First-principles data

ωB97M-V//ωB97X-D3(BJ) gives the gas-phase oxidative addition MoCp2 + SiH4 → MoH(SiH3)Cp2 (remark: this method missed its lab check on activation energies; part of the path wasn't followed, so the barrier may be higher) a transition-state enthalpy at 298 K (relative to the separated reactants, triplet path) of 46.1 kJ/mol.